Compound & System & Functional & Remark & Result \\
\hline
amorphous oxide with a metal composition of In:Ga:Zn = 1:4:1 & Ga atom (with a share of the trapped electrons; neighbours O at 1.85, 1.91 and 1.92 Å; nearest metal Ga at 2.37 Å; 1.66 Å from the defect) at an O vacancy holding one H (charge -1; as H on metal; the missing O was bonded to 3 Ga; nearest metals Ga at 1.7 Å, Ga at 1.7 Å, Ga at 1.7 Å, Ga at 3.5 Å and Ga at 3.7 Å) & HSE06 on r2SCAN geometries & such values missed their lab check; a learned potential made the glass; metals trap two of the electrons, and in HSE06 such forms are almost never as stable as charge +1; the sign means little, as η is near 1 & ⁷¹Ga quadrupolar coupling constant C_Q -19.6 MHz; EFG asymmetry parameter η 0.87 \\
amorphous Ga2O3 (a-Ga2O3) & Ga atom (bonded to 4 O at 1.85 to 1.90 Å), non-defective cell, melt-quench realization 8 & r2SCAN with semicore states & such values missed their lab check; a learned potential made the glass & ⁷¹Ga quadrupolar coupling constant C_Q -11.7 MHz \\
amorphous Ga-Zn-O with Ga:Zn = 5:1 & Ga atom (bonded to 4 O; 3.85 Å from the defect) at an O vacancy with one H 2.0 Å away (charge -1; as H on metal; the missing O was bonded to 3 Ga; the metals nearest to the vacant site are Ga at 1.2 Å, Ga at 1.5 Å, Ga at 2.9 Å, Ga at 3.3 Å and Ga at 3.5 Å) & HSE06 on r2SCAN geometries & such values missed their lab check; a learned potential made the glass; metals trap two of the electrons; includes a lasting rearrangement of the glass & ⁷¹Ga quadrupolar coupling constant C_Q -13.0 MHz \\
amorphous In-Ga-O with In:Ga = 1:2 & Ga atom (bonded to 4 O at 1.82 to 1.93 Å), non-defective cell, melt-quench realization 3 & r2SCAN with semicore states & such values missed their lab check; a learned potential made the glass & ⁷¹Ga quadrupolar coupling constant C_Q -19.4 MHz \\